First-principles data

With r²SCAN with HSE06 band edges, we obtain for the TaNi2/O-terminated diamond(100) metal-semiconductor junction (remark: this method failed its lab check) a Schottky barrier Φ_n of 3.65 eV and a Schottky barrier Φ_p of 1.64 eV.

With r²SCAN with HSE06 band edges, we obtain for the LaGa2/Ge(111) metal-semiconductor junction (remark: this method failed its lab check) a Schottky barrier Φ_n of 0.36 eV and a Schottky barrier Φ_p of 0.29 eV.

Calculations on a TaSi2(0001) [P6_422] contact on CaCd2Sb2(0001) [P-3m1] with r²SCAN+rVV10 with HSE06 band edges (remark: this method failed a lab check: a barrier's change between two metals on one substrate) yield a Schottky barrier Φ_n of 0.53 eV and a Schottky barrier Φ_p of 0.05 eV.

Calculations on the TiNiGa/GaAs(110) metal-semiconductor junction with r²SCAN with HSE06 band edges (remark: this method failed its lab check) yield a Schottky barrier Φ_n of 0.48 eV and a Schottky barrier Φ_p of 0.74 eV.

With r²SCAN with HSE06 band edges, we obtain for HfRh on AlGaN2(000-1) (remark: this method failed its lab check) a Schottky barrier Φ_n of 1.62 eV and a Schottky barrier Φ_p of 2.57 eV.

With r²SCAN with HSE06 band edges, we obtain for the YAu/diamond(111) metal-semiconductor junction (remark: this method failed its lab check) a Schottky barrier Φ_n of 4.26 eV and a Schottky barrier Φ_p of 1.04 eV.

Calculations on ScSb on ZnO(000-1) with r²SCAN with HSE06 band edges (remark: this method failed its lab check) yield a Schottky barrier Φ_n of -0.04 eV and a Schottky barrier Φ_p of 2.54 eV.

With r²SCAN with HSE06 band edges, we obtain for the La2Sn5/GaN(10-10) metal-semiconductor junction (remark: this method failed its lab check) a Schottky barrier Φ_n of 0.78 eV and a Schottky barrier Φ_p of 2.37 eV.

With r²SCAN+rVV10 with HSE06 band edges, we obtain for a ZrRu(110) [Pm-3m] contact on MnO(100) [Fm-3m] (remark: this method failed a lab check: a barrier's change between two metals on one substrate) a Schottky barrier Φ_n of 0.81 eV and a Schottky barrier Φ_p of 2.20 eV.

Calculations on the NiSi2/Si(111) metal-semiconductor junction, with Pt segregation with r²SCAN with HSE06 band edges (remark: this method failed its lab check) yield a Schottky barrier Φ_n of 0.60 eV and a Schottky barrier Φ_p of 0.52 eV.

Calculations on the Y3Si5/Si(100) metal-semiconductor junction, with Ir segregation with r²SCAN with HSE06 band edges (remark: this method failed its lab check) yield a Schottky barrier Φ_n of 0.34 eV and a Schottky barrier Φ_p of 0.78 eV.

Calculations on a NiMnSb(111) [F-43m] contact on BaF2(111) [Fm-3m] with r²SCAN+rVV10 with HSE06 band edges (remark: this method failed a lab check: a barrier's change between two metals on one substrate) yield a Schottky barrier Φ_n of 2.00 eV and a Schottky barrier Φ_p of 6.84 eV.

Calculations on the TiPt8/diamond(110) metal-semiconductor junction with r²SCAN with HSE06 band edges (remark: this method failed its lab check) yield a Schottky barrier Φ_n of 4.15 eV and a Schottky barrier Φ_p of 1.15 eV.

With r²SCAN+rVV10 with HSE06 band edges, we obtain for P63/mmc Nb4AlC3(0001) on Fm-3m GeTe(111) (remark: this method failed a lab check: a barrier's change between two metals on one substrate) a Schottky barrier Φ_n of 0.07 eV and a Schottky barrier Φ_p of 0.21 eV.

With r²SCAN with HSE06 band edges, we obtain for Fe2CuGe2 on 3C-SiC(001) (remark: this method failed its lab check) a Schottky barrier Φ_n of 0.48 eV and a Schottky barrier Φ_p of 1.75 eV.

With r²SCAN+rVV10 with HSE06 band edges, we obtain for a Cu3Au(111) contact to phosphorene monolayer (remark: this method failed a lab check: a barrier's change between two contacts, against spectra) a Schottky barrier Φ_n of 0.435 eV and a Schottky barrier Φ_p of 1.082 eV.

Calculations on Yb on InP(110) with r²SCAN with HSE06 band edges (remark: this method failed a lab check: a barrier's change between two contacts on one III–V crystal; this method failed a lab check: a barrier's change between two nitrides or other such compounds on Si or Ge) yield a Schottky barrier Φ_n of 0.05 eV and a Schottky barrier Φ_p of 1.29 eV.

With r²SCAN with HSE06 band edges, we obtain for Eu on 6H-SiC(000-1) (remark: this method failed its lab check) a Schottky barrier Φ_n of 2.21 eV and a Schottky barrier Φ_p of 0.70 eV.

With r²SCAN with HSE06 band edges, we obtain for MgY on Si(110) (remark: this method failed its lab check) a Schottky barrier Φ_n of 0.43 eV and a Schottky barrier Φ_p of 0.69 eV.

Calculations on the Pb/InAlAs2(110) metal-semiconductor junction with r²SCAN with HSE06 band edges (remark: this method failed a lab check: a barrier's change between two contacts on one III–V crystal; this method failed a lab check: a barrier's change between two nitrides or other such compounds on Si or Ge) yield a Schottky barrier Φ_n of 0.83 eV and a Schottky barrier Φ_p of 0.53 eV.

Calculations on Ta2AlC on AlSb(110) with r²SCAN with HSE06 band edges (remark: this method failed its lab check) yield a Schottky barrier Φ_n of 0.69 eV and a Schottky barrier Φ_p of 0.88 eV.

With r²SCAN with HSE06 band edges, we obtain for the Ir2Si/Si(100) metal-semiconductor junction, with B segregation (remark: this method failed its lab check) a Schottky barrier Φ_n of 0.80 eV and a Schottky barrier Φ_p of 0.32 eV.

Calculations on a Hf(10-11) [P6_3/mmc] contact on AlInP2(100) [P-4m2] [zincblende (110)] with r²SCAN+rVV10 with HSE06 band edges (remark: this method failed a lab check: a barrier's change between two metals on one substrate) yield a Schottky barrier Φ_n of 0.69 eV and a Schottky barrier Φ_p of 1.49 eV.

With r²SCAN+rVV10 with HSE06 band edges, we obtain for P63/mmc Zr3Al3C5(0001) on Cmc21 SrBi2Ta2O9(100) (remark: this method failed a lab check: a barrier's change between two metals on one substrate) a Schottky barrier Φ_n of 0.38 eV and a Schottky barrier Φ_p of 3.36 eV.

With r²SCAN+rVV10 with HSE06 band edges, we obtain for a Zr5Te4(100) [I4/m] contact on Ca3PN(110) [Pm-3m] (remark: this method failed a lab check: a barrier's change between two metals on one substrate) a Schottky barrier Φ_n of 1.58 eV and a Schottky barrier Φ_p of 0.04 eV.

With r²SCAN with HSE06 band edges, we obtain for Zr3Si2 on Si(001), with segregated S (remark: this method failed its lab check) a Schottky barrier Φ_n of 0.23 eV and a Schottky barrier Φ_p of 0.89 eV.

With r²SCAN with HSE06 band edges, we obtain for the LaRh2/AlGaN2(10-10) metal-semiconductor junction (remark: this method failed its lab check) a Schottky barrier Φ_n of 2.55 eV and a Schottky barrier Φ_p of 1.63 eV.

Calculations on Nb3Ir on 6H-SiC(0001) with r²SCAN with HSE06 band edges (remark: this method failed its lab check) yield a Schottky barrier Φ_n of 0.99 eV and a Schottky barrier Φ_p of 1.92 eV.

With r²SCAN+rVV10 with HSE06 band edges, we obtain for NiAl(110) on Cu2O(111) (cuprite structure) a Schottky barrier Φ_n of 0.88 eV.

Calculations on the Hf2Ga3/6H-SiC(0001) metal-semiconductor junction with r²SCAN with HSE06 band edges (remark: this method failed its lab check) yield a Schottky barrier Φ_n of 0.79 eV and a Schottky barrier Φ_p of 2.12 eV.

Calculations on Ir(001) on top of ZrO2(101) (tetragonal zirconia structure) with r²SCAN+rVV10 with HSE06 band edges yield a Schottky barrier Φ_n of 2.35 eV.

With r²SCAN with HSE06 band edges, we obtain for the Ni3Ge/α-Ga2O3(0001) metal-semiconductor junction (remark: this method failed its lab check) a Schottky barrier Φ_n of 0.37 eV and a Schottky barrier Φ_p of 4.26 eV.